Calculated properties

low-density a-InGaZnO₄ (ρ = 4.75 g/cm³), O atom (bonded to 2 In and 1 Ga; 3.87 Å from the defect) at an O vacancy holding two H (charge +2; as one H on metal and a hydroxyl; the missing O was bonded to 1 Ga and 2 Zn; nearest metals Ga at 1.8 Å, Zn at 2.5 Å, Zn at 2.8 Å, In at 3.1 Å and Ga at 3.7 Å) by r²SCAN (remark: not checked against measurements; a learned potential made the glass; without the cell's charged background, about 0.2 eV higher per unit of positive charge; with the core hole its sign may differ) => initial-state ΔBE(O 1s) vs. the O mean in the defect-free film 0.37 eV, initial-state ΔBE(O 1s) vs. the same atom without the defect 0.11 eV